Calculated properties

| Compound | Space group | Functional | Result |
|---|---|---|---|
| tetragonal Pd2Ag2Zn | I4/mmm | r2SCAN | nearest neighbours (Pd–Zn) 2.59 Å; nearest neighbours (Pd–Ag) 2.84 Å |
| Na3Tl3CdCl8 | R-3m | r²SCAN+rVV10 | nearest neighbours (Cd–Cl) 2.65 Å; nearest neighbours (Na–Cl) 2.78 Å; nearest neighbours (Tl–Cl) 3.17 Å |
| orthorhombic La7Co2Ag2 | Imm2 | r2SCAN | nearest neighbours (La–Co) 2.83 Å; nearest neighbours (La–Ag) 3.25 Å |
| Ti3Zn4Al2 | C2/m | r2SCAN | nearest neighbours (Zn–Zn) 2.41 Å; nearest neighbours (Zn–Al) 2.46 Å; nearest neighbours (Ti–Zn) 2.83 Å |
| YTiSi | P4/nmm | r2SCAN | nearest neighbours (Ti–Si) 2.70 Å; nearest neighbours (Y–Si) 2.97 Å |
| orthorhombic RbLiTl2Se2 | Pmc2_1 | r²SCAN+rVV10 | nearest neighbours (Li–Se) 2.49 Å; nearest neighbours (Tl–Se) 3.03 Å; nearest neighbours (Rb–Se) 3.34 Å |
| monoclinic Nb2PtS6 | C2/m | r²SCAN+rVV10 | nearest neighbours (Pt–S) 2.33 Å; nearest neighbours (Nb–S) 2.48 Å |
| LuCo5P3 | Pnma | r2SCAN | nearest neighbours (Co–P) 2.13 Å; nearest neighbours (Lu–P) 2.74 Å |
| monoclinic La4C7 | P2_1/c | r2SCAN | nearest neighbours (C–C) 1.32 Å; nearest neighbours (La–C) 2.60 Å |
| trigonal LaY2P3 | P-3m1 | r2SCAN | nearest neighbours (Y–P) 2.87 Å; nearest neighbours (La–P) 2.98 Å |
| tetragonal BaCu2As2 | P4/mmm | r2SCAN | nearest neighbours (Cu–As) 2.47 Å; nearest neighbours (Ba–As) 3.36 Å |
| Cu3Nb2O8 | P-1 | r²SCAN+U | nearest neighbours (Nb–O) 1.80 Å; nearest neighbours (Cu–O) 1.90 Å |